Computed values

We ran HLE17 on K2ThSnSe4 [P2/m] and found that its theoretical band gap is 1.4 eV.